Calculated properties

Within LAK on r2SCAN geometries, an In atom (bonded to 5 O; 2.63 Å from the defect) at interstitial H (charge +1; as a hydroxyl; nearest metals In at 2.6 Å, In at 2.6 Å, Ga at 2.8 Å, Zn at 3.4 Å and In at 3.5 Å) in underdense amorphous InGaZnO4 of density 4.75 g/cm³ (remark: such values missed their lab check, which had only other elements; a learned potential made the glass; the sign means little, as η is near 1) is found to have a C_Q(¹¹⁵In) of -141 MHz.